Q: What does r2SCAN meta-GGA give for the (110) surface plane of Co1 Ni1 Pt2 (P4/mmm) (d_slab = 7.5 Å)?
A: The theoretical energy band gap is 0.0 eV.

Task: estimate the MS2 result for Al2 Ga2 In1 P3 Sb2 (C2).
Answer: theoretical energy band gap 0.8 eV

Task: estimate the r2SCAN+rVV10 result for the (100) surface of TaNi4Ga (C2/m) (6.4 Å film).
Answer: theoretical energy band gap 0.0 eV

Task: estimate the HISS result for the (001) surface plane of Se3 Y2 (Fddd) (d_slab = 6.0 Å).
Answer: theoretical energy band gap 3.0 eV

Q: What does BEEF-vdW give for N1 Sc3 Si1 (P4/mbm)?
A: The theoretical energy band gap is 0.0 eV.

Q: What does HSE03 give for the (101̄0) surface plane of kotulskite (PdTe) (P6₃/mmc) (d_slab = 10.8 Å)?
A: The theoretical energy band gap is 0.0 eV.
Measurements on bulk PdTe (NiAs type, P63/mmc) find a band gap of 0 eV (a metal, no gap).

Task: estimate the PBEsol+DMFT result for In2 Ru1 (P4/mmm).
Answer: theoretical energy band gap 0.0 eV

Task: estimate the HSE06 hybrid DFT result for the (10-11) surface of SrOs2O6 (P-31m) (10.2 Å film).
Answer: theoretical energy band gap 0.2 eV